β-Ga2O3 (C2/m), Zn on Ga's site, tetrahedral Ga site, charge -1 / r2SCAN / Zn–O interatomic distance (3 closest O neighbours) 1.92 angstrom / stretching force constant between zinc and each of its 3 nearest oxygen atoms 8.4 eV/Å² / Zn–O distance (4th nearest O atom) 1.96 angstrom / bond-stretching force constant k between Zn and its 4th closest O atom 6.1 eV/Å²
a-In–Ga–Zn–O with cation ratio In:Ga:Zn = 3:1:2, O atom (bonded to 1 In, 2 Ga and 1 Zn; 3.51 Å from the defect) at an O vacancy holding two H (charge +2; as one H on metal and a hydroxyl; the missing O was bonded to 2 In and 1 Ga; nearest metals In at 2.1 Å, In at 2.4 Å, Ga at 2.4 Å, Ga at 3.2 Å and Zn at 3.5 Å) / r2SCAN (remark: not checked against measurements; a learned potential made the glass; without the cell's charged background, about 0.2 eV higher per unit of positive charge; with the core hole its sign may differ) / O 1s binding energy shift without final-state effects, relative to the O average in the defect-free film 0.64 eV / defect-induced initial-state shift in the O 1s binding energy of the same atom 0.03 eV
NiSi2 (Fm-3m), randomly placed P atoms on Si sites, 5.8 per 100 lattice sites, or 9% of the Si sites / PBEsol / typical nearest-neighbour P–P separation 3.77 angstrom / typical interatomic distance from phosphorus to the closest nickel atom 2.32 angstrom / typical interatomic distance from phosphorus to the closest silicon atom 2.69 angstrom / typical nearest-neighbour Ni–Ni separation 3.79 angstrom / typical interatomic distance from nickel to the closest silicon atom 2.33 angstrom / typical nearest-neighbour Si–Si separation 2.67 angstrom
the reaction Si3H8* → SiH3SiHSiH3* + H* on Si-terminated MnP-type RhSi(011) (axes b < a < c) / harmonic transition-state theory on RPBE//rev-vdW-DF2 (remark: it probably has a faster way to split) / log10 of the reactive sticking coefficient at 300 °C -10.2
gas-phase reaction InMe2(NHEt) → InHMe2 + HN=CHMe / transition-state theory on r2SCAN-D4//PBE0-D3(BJ) (remark: not checked against measurements) / log10 of the high-pressure-limit rate constant in s⁻¹ at 200 °C 0.0 / log10 of the high-pressure-limit rate constant in s⁻¹ at 300 °C 2.3 / log10 of the high-pressure-limit rate constant in s⁻¹ at 400 °C 3.9
clean RuAl(110), surface Ru atom (bonded to 6 Al and 4 Ru, and to Cl of the adsorbate; 0.1 Å above the adsorbate-free surface's top heavy atom; one of 2 alike) beside reacted SiCl2 (split into ClSi (on Al and Ru) and Cl (on Al and Ru)), coverage 1.00 per nm² / r2SCAN ΔSCF on r2SCAN+rVV10 geometries (remark: its lab check passed, but had no case like this; its calibration, in a metal, may not carry over; other products may be lower) / Ru 3d5/2 core-level binding energy relative to EF (calibrated against one experimental peak) 278.65 eV
single Co atom on freestanding 1H-WSe2 monolayer with one Se vacancy in the top Se layer, where it lands from above, in a periodic sheet of 80 atoms / r2SCAN+rVV10 / HOMO energy relative to the vacuum level on the atom's side -4.93 eV / E_LUMO − E_vac (atom side) -4.01 eV
Cr-doped polar orthorhombic HfO2 (Pca2₁) with Cr on 18.8% of cation sites and charge-compensating vacancies on 4.69% of O sites, stress-free, one quasi-random Hf26Cr6O61 cell, single domain, axis 1 the long one and 3 along the polarization as counted from fluorite / LDA (remark: not checked against measurements) / effective d33,f of a film clamped by its substrate, along c -4.76 pm/V
fluorinated α-Al2O3(0001) with 15.3×10¹⁴ F/cm², reaction Al(acnac)* + F* + Hacnac(g) → Al(acnac)2* + HF(g) (acnac = 4-iminopent-2-en-2-olate) at a top Al atom (originally bonded to 3 O and 3 F), 1.37 nm² cell / rev-vdW-DF2//r2SCAN+rVV10 (remark: not checked against measurements; a state may be metastable; crowded by its periodic images) / reaction energy ΔE for taking up the ligand -0.04 eV
gaseous Al(C2H7N)H3 (C2H7N has SMILES CNC), from the crystal with space group P21/c, 4 formula units per primitive cell / rev-vdW-DF2 / net dipole moment 5.36 D / lowest harmonic vibrational frequency 114 1/cm / average length of the Al–N bonds 2.055 angstrom
m-HfO2, rhodium at the hafnium position, charge -1, atom: O with 3 Hf at 2.14 to 2.26 Å and 1 Rh at 2.23 Å, 2.2 Å from the defect / HSE06 ΔSCF on r2SCAN geometries (remark: such values missed their lab check) / O 1s XPS chemical shift vs. the equivalent site in the defect-free crystal -0.64 eV / O 1s core-level binding energy shift relative to the average over O sites in the perfect crystal -0.38 eV
reaction TiCpCl3* + Al* → TiCpCl2* + AlCl* on Al-terminated γ-TiAl(110) / harmonic transition-state theory on optB88-vdW//rev-vdW-DF2 (remark: the same calculation in rev-vdW-DF2 missed its lab check on barriers) / base-10 logarithm of the per-site forward rate constant in s⁻¹ at 200 °C and unit coverages 10.1 / base-10 logarithm of the per-site forward rate constant in s⁻¹ at 300 °C and unit coverages 10.5 / base-10 logarithm of the per-site forward rate constant in s⁻¹ at 400 °C and unit coverages 10.8 / log10 of the reverse rate coefficient in s⁻¹ per surface site at 300 °C, for unit coverages of the reacting species -2.4